Computed values

At the ωB97X-D3(BJ) level, gaseous BeBr2 (name: beryllium dibromide) shows a Be-Br distance (center to ligand) of 1.952 Å and a Br-Be-Br angle of 180 degrees.